First-principles data

pseudomorphic Si0.5Ge0.5/Si(001), Ge atom (bonded to 2 Si at 2.41 to 2.53 Å and 1 Ge at 2.45 Å; 2.1 Å from the defect's centre; 6.3 Å into the Si0.5Ge0.5 from the interface) at a Ge vacancy (charge 0; 7.8 Å into the Si0.5Ge0.5 from the interface) in a stack
functional: hybrid DFT (HSE06)
remark: one small model of the interface
IAO partial charge on Ge in the ground state: -0.06 e

HfO2 on (001) germanium, Ge atom (bonded to 3 Ge at 2.50 to 2.54 Å; 0.0 Å from the defect's centre; 0.2 Å into the Ge from the interface) at a Ge dangling bond (backed by three Ge) (charge -1; 0.2 Å into the Ge from the interface) in a stack
functional: hybrid DFT (HSE06)
remark: one small model of the interface; includes a wider rearrangement of the stack
IAO partial charge on Ge in the ground state: -0.04 e